DFT results

- Tl2Mg3Te4 (P-3m1): r2SCAN+rVV10 atomic volume 29.2 Å3/atom
- Bi3O4I (P4/mmm): r2SCAN+rVV10 atomic volume 18.9 Å3/atom
- ScB3C3 (P-62m): r2SCAN meta-GGA atomic volume 10.2 Å3/atom
- BeAu2O4 (P4/nmm): r2SCAN+rVV10 atomic volume 12.1 Å3/atom